Computed values

Crystal & Case & Theory & Remark & Result \\
\hline
amorphous SiO2 with 4.1 OH per 100 Å² of surface & reaction O-H* + Hf(MeCp)2Me2 → O-Hf(MeCp)2Me* + CH4 (Hf(MeCp)2Me2 = dimethylbis(methylcyclopentadienyl)hafnium) at a full inhibitor layer of bis(dimethylamino)dimethylsilane (bound by SiMe2(NMe2)2 + H* → SiC4H12N* + C2H7N; 2.1 per nm²), 1.45 nm² cell & optB88-vdW//r2SCAN+rVV10 & not checked against measurements; one patch of a glass that a learned potential made; the slab has a lower form & transition-state level, with the zero of energy at the separated reactants 0.48 eV; activation barrier from the adsorbed state 1.69 eV; shift of the transition-state energy by the inhibitor, inhibited less uninhibited surface, each at its best site 1.26 eV; energy of the adsorbed products relative to the separated reactants -1.19 eV; reaction energy including product desorption, relative to the separated reactants -1.24 eV \\
amorphous HfO2 with 6.7 OH per 100 Å² of surface & reaction Hf(NMe2)4 → HfC8H24N4(H)* (in which the surface's O-H bond parts, with what it took from the surface in brackets; Hf(NMe2)4 = tetrakis(dimethylamido)hafnium) at a full inhibitor layer of butylamine (bound by BuNH2 + OH* → C4H10N* + H2O; 4.2 per nm²), 1.19 nm² cell & rev-vdW-DF2//r2SCAN+rVV10 & not checked against measurements; an unconfirmed saddle; one patch of a glass that a learned potential made & transition-state level, with the zero of energy at the separated reactants 0.43 eV; activation barrier from the adsorbed state 1.08 eV; shift of the transition-state energy by the inhibitor, inhibited less uninhibited surface, each at its best site 2.31 eV \\
hydrogenated amorphous silicon carbonitride (SiCN:H) with 39% H (modelled as Si36N22C28H54) & reaction Si-CH3 + H2O → Si-OH + CH4 of one molecule with one Si-CH3 bond, lowest found in a search over such bonds & rev-vdW-DF2 on r2SCAN+rVV10 geometries & barely checked against measurements; the glass is a bond-switching model; probably about 0.2 eV too low, to judge by coupled cluster on molecules & E_TS (vs. free gas + empty glass) 1.30 eV \\
amorphous Si3N4 surface with 4.3 NH2 nm⁻² and 4.3 NH nm⁻² & reaction Ru(tmm)(CO)3 → Ru(tmm)(CO)2* + CO (Ru(tmm)(CO)3 = tricarbonyl(trimethylenemethane)ruthenium) at a full inhibitor layer of benzenethiol (bound by PhSH + NH2* → C6H5S* + NH3; 3.4 per nm²), less one molecule per cell,, 1.16 nm² cell & optB88-vdW//r2SCAN+rVV10 & not checked against measurements; an unconfirmed saddle; its edge-sharing tetrahedra may be unusually reactive; one patch of a glass that a learned potential made; the slab has a lower form & transition-state level, with the zero of energy at the separated reactants 1.36 eV; activation barrier from the adsorbed state 2.06 eV; shift of the transition-state energy by the inhibitor, inhibited less uninhibited surface, each at its best site 0.66 eV \\
hydroxylated monoclinic ZrO2(-111), with 4.5 bridging OH per nm² & reaction O-H* + MoO2Br2 → O-MoO2Br* + HBr, 1.33 nm² cell & r2SCAN+rVV10 & this method missed its lab check on barriers & transition-state level, with the zero of energy at the separated reactants -2.08 eV \\
bare (0001) face of ruthenium & reaction Ru(EtCp)2 → C14H17Ru* + H* (by C-H scission; Ru(EtCp)2 = bis(ethylcyclopentadienyl)ruthenium) at a full inhibitor layer of C6H6 (bound by C6H6 → C6H6*; 2.5 per nm²), 1.57 nm² cell & r2SCAN+rVV10 & not checked against measurements; includes a rearrangement of the surface; the inhibitors move aside, over an unknown barrier & transition-state level, with the zero of energy at the separated reactants 0.97 eV; activation barrier from the adsorbed state 1.78 eV; shift of the transition-state energy by the inhibitor, inhibited less uninhibited surface, each at its best site 3.26 eV; energy of the adsorbed products relative to the separated reactants 0.22 eV \\
amorphous Al2O3 with 7.2 OH per nm² & reaction MoCl5 → MoCl4* + Cl* at a full inhibitor layer of dichlorodimethylsilane (bound by SiMe2Cl2 + H* → SiC2H6Cl* + HCl; 3.6 per nm²), 1.11 nm² cell & r2SCAN+rVV10 & not checked against measurements; a surface atom is drawn up, over an unknown barrier; an inhibitor lifts off the surface, over an unknown barrier; includes a rearrangement of the surface; one patch of a glass that a learned potential made; other bonds change too; the slab has a lower form; the top may be a constrained point on the way into the layer & transition-state level, with the zero of energy at the separated reactants 3.03 eV; shift of the transition-state energy by the inhibitor, inhibited less uninhibited surface, each at its best site 4.79 eV \\
bare W(110) & reaction Ru(EtCp)2 → Ru(EtCp)* + EtCp* (Ru(EtCp)2 = bis(ethylcyclopentadienyl)ruthenium), 1.13 nm² cell & optB88-vdW//r2SCAN+rVV10 & r2SCAN+rVV10 missed its lab check on barriers; a higher saddle may lie on the way; crowded by its periodic images & transition-state level, with the zero of energy at the separated reactants -2.76 eV \\
CH2-bridged OSG (SiCOH) with CH2 at 25% of the bridging sites (modeled as Si32C16O48H32) & reaction Si-O + HBr → Si-Br + H-O of one molecule with one Si-O bond, at one 1.62 Å bond picked as typical, with the attacked Si bonded to 4 O, and the leaving O to 2 Si at an angle of 136° to the bond & r2SCAN+rVV10 & barely checked against measurements; the glass is a bond-switching model; probably about 0.2 eV too low, to judge by coupled cluster on molecules; the attacked bond doesn't fully break & E_TS (vs. free gas + empty glass) 1.40 eV; barrier height from the molecule's lowest-energy configuration adjacent to the bond 1.07 eV \\
amorphous TiO2 with 4.1 OH per 100 Å² of surface & reaction O-H* + MoCl5 → O-MoCl4* + HCl at a full inhibitor layer of trimethoxy(propyl)silane (bound by Si(nPr)(OMe)3 + H* → SiC5H13O2* + CH4O; 2.0 per nm²), 1.46 nm² cell & r2SCAN+rVV10 & not checked against measurements; from a constrained structure, not a true saddle; one patch of a glass that a learned potential made & transition-state level, with the zero of energy at the separated reactants 0.07 eV; activation barrier from the adsorbed state 0.86 eV; shift of the transition-state energy by the inhibitor, inhibited less uninhibited surface, each at its best site 1.05 eV \\
bare (111) face of copper & reaction [C5H4N]* + Hf(MeCp)2Me(OMe) → Me* + [C5H4N]Hf(MeCp)2(OMe)* (Hf(MeCp)2Me(OMe) = methoxo(methyl)bis(methylcyclopentadienyl)hafnium) at a full inhibitor layer of pyridine (bound by pyridine → C5H4N* + ½ H2; 4.7 per nm²), less one molecule per cell,, 1.48 nm² cell & optB88-vdW//r2SCAN+rVV10 & not checked against measurements; from a constrained structure, not a true saddle & transition-state level, with the zero of energy at the separated reactants 1.38 eV; activation barrier from the adsorbed state 2.60 eV \\
bare (100) face of TiN & reaction [C2H5O]* + Ru(PhEt)(Et-chd) → [C2H5O]Ru(PhEt)* + Et-chd (Ru(PhEt)(Et-chd) = (1-ethyl-1,4-cyclohexadiene)(ethylbenzene)ruthenium) at a full inhibitor layer of ethanol (bound by EtOH → C2H5O* + ½ H2; 6.7 per nm²), 1.78 nm² cell & optB88-vdW//r2SCAN+rVV10 & not checked against measurements; from a constrained structure, not a true saddle & transition-state level, with the zero of energy at the separated reactants 5.14 eV \\